Computed values

Al<sub>3</sub>Ga<sub>4</sub>Sb<sub>7</sub> [No. 1], Zn<sub>Al</sub> center (site 1 of 2), substituted fraction x = 1/6; DFT (r2SCAN) (remark: doubtful); energy of substitution: 0.54 eV
HgPH<sub>3</sub> [No. 11], 2D form, 3L; HISS+SOC; ionization energy: 4.96 eV
Ni<sub>3</sub>CoRu<sub>2</sub> [No. 156]; hybrid DFT (HSE06); density of electronic states g(E) within roughly 0.2 eV on either side of the Fermi level: 0.363 states/eV per atom; spin polarization near E<sub>F</sub>: 1.85 %; largest local spin magnetic moment μ<sub>spin</sub>: 2.157 μ_B
(110)-oriented Ag<sub>2</sub>PtBa<sub>4</sub> surface [No. 12], slab thickness = 4.5 Å; HSE12s (remark: doubtful: it includes the strain energy of another functional's geometry); surface energy: 0.50 J/m2
Ca4In3 [R-3], neutral Ca vacancy (next to 8 Ca and 6 In), 28-atom cell, In-rich; BLYP (remark: doubtful: it includes the strain energy of another functional's geometry); formation energy E<sub>f</sub>: -0.69 eV
Zn<sub>8</sub>Ir, thin film exposing the (100) face, around 8 Å thick, {110} surface in the parent cubic setting; hybrid DFT (HSE06); density of electronic states g(E) within roughly 0.2 eV on either side of the Fermi level: 0.260 states/eV per atom
Ti2Pt9Ge [P4/mmm], neutral Pt vacancy (site 1 of 4), 24-atom cell; DFT (r2SCAN) (remark: doubtful: the average over energy may be far from the value at the Fermi level itself, and can even change the other way); density of electronic states g(E) within roughly 0.4 eV on either side of the Fermi level: 0.472 states/eV per atom
Cd<sub>4</sub>Mg<sub>2</sub>S<sub>3</sub>Se<sub>3</sub> [No. 156], neutral V<sub>Cd</sub> center (next to 4 Se), 48-atom simulation cell, with respect to the elemental phases; AM05 (remark: doubtful: it includes the strain energy of another functional's geometry); formation energy E<sub>f</sub>: 3.51 eV
Cu<sub>5</sub>Co<sub>5</sub>Ru<sub>2</sub> [No. 156], Ni<sub>Cu</sub> center (site 3 of 5), 20% Ni substitution; DFT (r2SCAN); density of electronic states g(E) within roughly 0.4 eV on either side of the Fermi level: 0.779 states/eV per atom; spin polarization near E<sub>F</sub>: -26.11 %; total spin moment m<sub>s</sub> of the cell: 9.634 μ_B; largest local spin magnetic moment μ<sub>spin</sub>: 1.920 μ_B
CuNb<sub>2</sub>Si<sub>2</sub> [No. 71]; hybrid DFT (HSE06); density of electronic states g(E) within roughly 0.2 eV on either side of the Fermi level: 0.357 states/eV per atom
LaBaTe<sub>2</sub> [No. 194], neutral V<sub>Te</sub> center, supercell size: 32 atoms; hybrid DFT (HSE06); density of electronic states g(E) within roughly 0.4 eV on either side of the Fermi level: 0.440 states/eV per atom
Co<sub>6</sub>Fe<sub>6</sub>NiMn [No. 38]; DFT (PBEsol); mean separation ⟨d⟩ between nickel and its 8 closest neighbors: 2.445 Å
Tl<sub>2</sub>Li<sub>3</sub>Br<sub>5</sub> [No. 12]; hybrid DFT (HSE06); computed band gap E<sub>g</sub>: 4.00 eV
hexagonal perovskite barium nickel trioxide, Pt<sub>Ni</sub> center, substituted fraction x = 1/6; DFT (r2SCAN); lattice parameter a: 5.656 Å; lattice parameter c: 4.899 Å; mean dopant–neighbour distance over the 6 closest atoms: 2.023 Å; change in average atomic volume: 2.667 %
caesium silver bismuth chloride [No. 87]; hybrid DFT (HSE06); conduction-band effective mass: 0.39 m_e
TaOCl<sub>2</sub>Br [No. 12], neutral V<sub>Ta</sub> center, supercell size: 30 atoms; rVV10; total spin moment m<sub>s</sub> of the cell: 0.983 μ_B; largest local spin magnetic moment μ<sub>spin</sub>: 0.128 μ_B
(10-11)-oriented SnPd<sub>2</sub>Ti<sub>2</sub> surface [No. 166], slab thickness = 11.1 Å; DFT (r2SCAN); surface energy: 1.71 J/m2
L21 AlCu<sub>2</sub>Ti, Ni<sub>Al</sub> center, substituted fraction x = 1/8; EV93; density of electronic states g(E) within roughly 0.4 eV on either side of the Fermi level: 0.424 states/eV per atom
(11-20)-oriented Zn<sub>4</sub>MgS<sub>4</sub>Te surface [No. 160], slab thickness = 3.9 Å; HISS; ionization energy: 6.90 eV
(001)-oriented Ni<sub>4</sub>CaGe<sub>6</sub> surface [No. 121], slab thickness = 8.7 Å; hybrid DFT (HSE06) (remark: doubtful: it includes the strain energy of another functional's geometry); surface energy: 0.71 J/m2
AlInAg<sub>6</sub> [No. 123], neutral V<sub>Ag</sub> center (next to 8 Ag and 4 Al), 32-atom simulation cell, with respect to the elemental phases; hybrid DFT (HSE06) (remark: doubtful: it includes the strain energy of another functional's geometry); formation energy E<sub>f</sub>: 0.74 eV
Ru<sub>3</sub>Ta [No. 194], neutral Ta<sub>Ru</sub> center, supercell size: 24 atoms; optB88-vdW; density of electronic states g(E) within roughly 0.4 eV on either side of the Fermi level: 0.993 states/eV per atom
Ta5Sb4 [I4/m], neutral Ta vacancy (12-fold site), 27-atom cell; HSEsol; density of electronic states g(E) within roughly 0.4 eV on either side of the Fermi level: 0.383 states/eV per atom
PdBaP [No. 109]; rev-vdW-DF2; computed band gap E<sub>g</sub>: 0.00 eV
Cu2RhSe4 [P2/m], Br substituting for Se (next to 2 Cu and 2 Rh), 1 in 16; r²SCAN+SOC; density of electronic states g(E) within roughly 0.4 eV on either side of the Fermi level: 0.453 states/eV per atom
RhNbSe2Te2 [Pm], Sb substituting for Se (next to 2 Nb and 1 Rh), 1 in 8; rev-vdW-DF2; lattice parameter a: 6.191 Å; lattice parameter b: 3.641 Å; lattice parameter c: 6.321 Å; mean dopant–neighbour distance over the 3 closest atoms: 2.758 Å; change in average atomic volume: -0.237 %
Sc<sub>2</sub>LaMg<sub>9</sub> [No. 12], neutral V<sub>Mg</sub> center (10-fold site), supercell size: 36 atoms; BEEF-vdW; density of electronic states g(E) within roughly 0.4 eV on either side of the Fermi level: 0.967 states/eV per atom
Zr3Pd2Al [P4/mmm], Y substituting for Zr (next to 4 Al, 4 Pd and 4 Zr), 1 in 12; DFT (r2SCAN); lattice parameter a: 3.123 Å; lattice parameter c: 11.61 Å; mean dopant–neighbour distance over the 12 closest atoms: 3.066 Å; change in average atomic volume: 1.748 %
In<sub>2</sub>Y<sub>4</sub>O [No. 139], neutral Y<sub>In</sub> center, supercell size: 35 atoms; r²SCAN+D3(BJ); density of electronic states g(E) within roughly 0.4 eV on either side of the Fermi level: 0.600 states/eV per atom
(110)-oriented Ca<sub>4</sub>SrS<sub>5</sub> surface [No. 12], slab thickness = 11.4 Å; DFT (r2SCAN); ionization energy: 4.73 eV
Cu<sub>3</sub>Pt [No. 221], Mg<sub>Pt</sub> center, substituted fraction x = 1/8; hybrid DFT (HSE06); energy of substitution: 0.05 eV
HfVMnSi2 [C2/m]; DFT (r2SCAN); longitudinal wave velocity of the polycrystalline aggregate: 5.986 km/s; aggregate shear-wave velocity V<sub>S</sub>: 3.471 km/s; θ<sub>D</sub> from elastic constants: 470.5 K